When orthorhombic Ga4Al3P2As5 (Imm2) (at p = 2 GPa) is calculated with HSE, the lattice parameter a is 3.939 Å, the lattice parameter b is 3.939 Å, the lattice parameter c is 38.96 Å, the volumetric mass density is 4.376 g/cm^3, the mean nearest-neighbour (NN) spacing is 2.403 Å and the minimum first-shell distance around P is 2.370 Å.

We ran r²SCAN on rhombohedral In6GaAs6Sb (R3m) and found that its lattice parameter a is 4.323 Å, its lattice parameter c is 74.33 Å, its volumetric mass density is 5.508 g/cm^3, its mean nearest-neighbour (NN) spacing is 2.635 Å, its minimum first-shell distance around In is 2.629 Å and its d_max from In to its first coordination shell is 2.746 Å.

We ran GGA-PBEsol on monoclinic SmHO2 (P21/m) and found that its lattice parameter a is 4.325 Å, its lattice parameter b is 3.721 Å, its lattice parameter c is 6.052 Å, its volumetric mass density is 6.563 g/cm^3, its mean nearest-neighbour (NN) spacing is 1.641 Å and its angle β between the conventional lattice vectors a and c is 107.7 deg.

We ran r²SCAN on orthorhombic Cu2SiSe3 (Cmc21) and found that its lattice parameter a is 11.56 Å, its lattice parameter b is 6.722 Å, its lattice parameter c is 6.395 Å, its volumetric mass density is 5.239 g/cm^3 and its mean nearest-neighbour (NN) spacing is 2.317 Å. When Cu2SiSe3 (β, monoclinic, Cc) is measured, the density is 5.237 g/cm³ (X-ray density).